Calculated properties

r²SCAN+rVV10 with HSE06 band edges run on Ga5As3Se3 (space group Pmm2), Cr atom occupying a Ga lattice site (Cr(Ga)), 2g (0, 0.34, 0.01) finished: photoluminescence linewidth at 300 K for recombination of a valence-band hole with the defect in charge state -1 = 0.22 eV